Compound, System, Theory, Remark, Result
amorphous In-Ga-Zn oxide (In:Ga:Zn = 2:3:1), "Ga atom (bonded to 4 O; to 5 O without the defect; 2.50 Å from the defect) at an O vacancy (charge +2; the missing O was bonded to 1 In and 2 Ga; nearest metals In at 1.9 Å, Ga at 2.5 Å, Ga at 2.6 Å, Ga at 3.0 Å and Ga at 3.3 Å)", LAK on r2SCAN geometries, such values missed their lab check; a learned potential made the glass, gallium-71 quadrupolar coupling C_Q 17.6 MHz
amorphous In-Ga-Zn-O (In:Ga:Zn = 1:4:1), "Ga atom (bonded to 5 O at 1.87 to 2.13 Å), defect-free, quenched sample 5", HSE06 on r2SCAN geometries, such values missed their lab check; a learned potential made the glass, gallium-71 quadrupolar coupling C_Q -13.7 MHz
amorphous ternary oxide containing gallium and zinc in a mole ratio of 2 to 1, "Ga atom (bonded to 5 O at 1.86 to 1.97 Å), defect-free, quenched sample 6", HSE06 on r2SCAN geometries, such values missed their lab check; a learned potential made the glass, gallium-71 quadrupolar coupling C_Q -4.6 MHz
amorphous ternary oxide containing gallium and zinc in a mole ratio of 1 to 2, "Ga atom (bonded to 4 O at 1.83 to 1.88 Å), defect-free, quenched sample 5", DFT-r2SCAN, such values missed their lab check; a learned potential made the glass, gallium-71 quadrupolar coupling C_Q 15.3 MHz; ηQ 0.68
amorphous ternary oxide containing gallium and zinc in a mole ratio of 5 to 1, "Ga atom (bonded to 5 O; 3.74 Å from the defect) at interstitial H (charge +1; as a hydroxyl; nearest metals Ga at 2.5 Å, Ga at 2.5 Å, Ga at 2.8 Å, Zn at 3.1 Å and Zn at 3.3 Å)", LAK on r2SCAN geometries, such values missed their lab check; a learned potential made the glass, gallium-71 quadrupolar coupling C_Q -21.7 MHz
Ga2O3 (amorphous), "Ga atom (bonded to 4 O; 2.38 Å from the defect) at an O vacancy with one H 2.4 Å away (charge -1; as H on metal; the missing O was bonded to 4 Ga; the metals nearest to the vacant site are Ga at 1.2 Å, Ga at 1.5 Å, Ga at 3.2 Å, Ga at 3.4 Å and Ga at 3.4 Å)", HSE06 on r2SCAN geometries, such values missed their lab check; a learned potential made the glass; metals trap two of the electrons, gallium-71 quadrupolar coupling C_Q 19.0 MHz
amorphous In-Ga oxide (In:Ga = 1:5), "Ga atom (bonded to 4 O at 1.79 to 1.91 Å), defect-free, quenched sample 8", HSE06 on r2SCAN geometries, such values missed their lab check; a learned potential made the glass, gallium-71 quadrupolar coupling C_Q -21.4 MHz
amorphous Ga-Zn oxide (Ga:Zn = 1:1), "Ga atom (bonded to 4 O; 2.63 Å from the defect) at interstitial H (charge -1; as a hydroxyl; nearest metals Zn at 2.5 Å, Ga at 2.5 Å, Zn at 2.5 Å, Ga at 2.6 Å and Ga at 3.0 Å)", DFT-r2SCAN, such values missed their lab check; a learned potential made the glass; metals trap two of the electrons; includes a lasting rearrangement of the glass, gallium-71 quadrupolar coupling C_Q -10.0 MHz; ηQ 0.30
amorphous ternary oxide containing indium and gallium in a mole ratio of 1 to 2, "Ga atom (bonded to 4 O; 3.85 Å from the defect) at an O vacancy (charge +2; the missing O was bonded to 3 Ga; nearest metals Ga at 1.8 Å, Ga at 2.1 Å, Ga at 2.8 Å, In at 3.1 Å and Ga at 3.5 Å)", LAK on r2SCAN geometries, such values missed their lab check; a learned potential made the glass, gallium-71 quadrupolar coupling C_Q -19.5 MHz
amorphous In-Ga-Zn oxide (In:Ga:Zn = 3:2:1), "Ga atom (bonded to 4 O; 2.92 Å from the defect) at interstitial H (charge -1; as H on metal; nearest metals Ga at 1.6 Å, Zn at 1.8 Å, Ga at 2.9 Å, Ga at 3.2 Å and In at 3.4 Å)", LAK on r2SCAN geometries, such values missed their lab check; a learned potential made the glass; usually not the lowest form at this charge, gallium-71 quadrupolar coupling C_Q 12.3 MHz
amorphous In-Ga-Zn-O (In:Ga:Zn = 3:1:1), "Ga atom (bonded to 4 O at 1.78 to 1.94 Å), defect-free, quenched sample 5", HSE06 on r2SCAN geometries, such values missed their lab check; a learned potential made the glass, gallium-71 quadrupolar coupling C_Q 22.5 MHz